At the r2SCAN+D3(BJ) level, the Al₂B₃As₃Sb₂(010) surface in Imm2 (thickness t = 3.7 Å) (remark: doubtful: the cells may differ in a second way, such as a distortion that only some of them made, so their differences needn't come from the stated change) shows a density of states within about 0.2 eV of the Fermi level of 0.301 states/eV per atom. According to r2SCAN+D4, the Zn₃Ag₃Mg(0001) surface in P6₃/m (thickness t = 9.0 Å) has a density of states within about 0.2 eV of the Fermi level of 0.381 states/eV per atom. According to DFT-r2SCAN, a (100) film of HfPd2Cu (about 8 Å thick ({110} on the underlying tetragonal axes)) has a density of states within about 0.2 eV of the Fermi level of 0.837 states/eV per atom. At the DFT-r2SCAN level, AlTa in I4₁/amd shows a density of states within about 0.2 eV of the Fermi level of 0.523 states/eV per atom and a mean Fermi velocity of 5.342 10⁵ m/s. At the DFT-HSE06 level, the Al₃NiNb₂(10-10) surface in P6₃/mmc (thickness t = 13.3 Å) shows a density of states within about 0.2 eV of the Fermi level of 0.386 states/eV per atom. According to DFT-PBEsol, the YB₂C(100) surface in Pbam (thickness t = 13.4 Å) has a density of states within about 0.2 eV of the Fermi level of 0.196 states/eV per atom. At the DFT-HSE06 level, a (11-20) surface slab of Al₂SrH₂ (ca. 14 Å thick) shows a density of states within about 0.2 eV of the Fermi level of 0.184 states/eV per atom. At the DFT-HSE06 level, the (100) surface of Y5AuSe4 in I4/m (13.6 Å film) shows a density of states within about 0.2 eV of the Fermi level of 0.424 states/eV per atom. According to DFT-HSE06, Al₃MnZr₃Si₂ in P-62m has a density of states within about 0.2 eV of the Fermi level of 0.308 states/eV per atom. At the r2SCAN+SOC level, the CuRhZrSi₂(100) surface in I-4m2 (thickness t = 5.6 Å) shows a density of states within about 0.2 eV of the Fermi level of 0.864 states/eV per atom. At the DFT-r2SCAN level, the Al₂Ca₄N(110) surface in I4₁/amd (thickness t = 5.1 Å) shows a density of states within about 0.2 eV of the Fermi level of 0.636 states/eV per atom. According to DFT-PBEsol, the ZnPtSr(100) surface in P4/nmm (thickness t = 4.3 Å) has a density of states within about 0.2 eV of the Fermi level of 0.324 states/eV per atom. At the DFT-r2SCAN level, the Ti₂Zr₂C₃(001) surface in C2/m (thickness t = 10.5 Å) shows a density of states within about 0.2 eV of the Fermi level of 0.657 states/eV per atom. According to BEEF-vdW, a (001) surface slab of CoTi (ca. 8 Å thick) has a density of states within about 0.2 eV of the Fermi level of 0.909 states/eV per atom. According to TM, the (111) surface of RuIr3 in Pm-3m (8.8 Å film) (remark: doubtful) has a density of states within about 0.2 eV of the Fermi level of 1.119 states/eV per atom. At the DFT-HSE06 level, the Zn₉Mg₂Ca(100) surface in C2/m (thickness t = 12.7 Å) shows a density of states within about 0.2 eV of the Fermi level of 0.262 states/eV per atom.